Computed values

We ran r2SCAN+rVV10 on TlIO2Cl2 in Cmcm, orthorhombic and found that its minimum I–O interatomic distance is 1.80 Å, its minimum I–Cl interatomic distance is 2.55 Å and its minimum Tl–O interatomic distance is 2.69 Å.
When Y3Mg3RhZn2 in P-62m, hexagonal is calculated with r²SCAN, the g(EF) is 1.14 per eV per atom.